DFT results

DFT-r2SCAN gives the (1 1 0) face of GaAuZr (F-43m) (17.6 Å thick) an E_surf of 1.91 J/m2.

DFT-r2SCAN gives the (0 1 0) face of Ga₅Co₂La (Immm) (17.1 Å thick) a mean density of states in a window of roughly ±0.2 eV centred on E_F of 0.491 states/eV per atom.

DFT-PBEsol predicts that a Ge(Ga) center (next to 4 As) in Ga₂In₂As₃Sb (Pmm2) (on 1 of 8 sublattice sites) (remark: doubtful: the k-mesh, or the interpolation on it, may be too coarse) has an energy of substitution of 0.86 eV.

DFT-PBEsol predicts that PdY₂Ge₂ (P4/mbm) has an average volume per atom of 20.0 A^3/atom.

PET-OMAD-S (machine-learned potential) gives Cu₅AuPt₂ (I4/mmm) a bulk modulus B of 174 GPa.

DFT (LDA) predicts that the (11-20) face of AlZnAsS (R3m) (5.9 Å thick) has a theoretical E_g (direct) of 1.174 eV.

GFN1-xTB (tight binding) gives Ag8Si (C2/m) an average volume per atom of 18.3 A^3/atom.

DFT-r2SCAN predicts that an Al(Si) center (next to 6 Cr and 4 Si) in Cr₃Si₄ (I4/mmm) (on 1 of 20 sublattice sites) has a mean density of states in a window of roughly ±0.4 eV centred on E_F of 0.344 states/eV per atom.

WC predicts that a neutral Rb vacancy (site 2 of 3) in Rb3BiF6 (R3) (30-atom cell, from the pure elements) (remark: doubtful: it includes the strain energy of another functional's geometry) has a formation energy of 5.30 eV.

DFT-HSE06 predicts that a Vac(Si)⁰ center (site 4 of 4) in SnSi₇Ge₈ (P-42m) (32-atom host supercell) has a theoretical HOMO-LUMO energy gap ΔE_HL of 0.000 eV.

DFT-HSE06 predicts that the (0 1 0) face of AlGaB₂P₄ (Cm) (8.7 Å thick) has an electron affinity (EA) of 4.49 eV.

DFT-HSE06 predicts that Fe substituting for Cu in SrCu2O2 (I41/amd) (1 in 12) has an energy of substitution of -0.15 eV.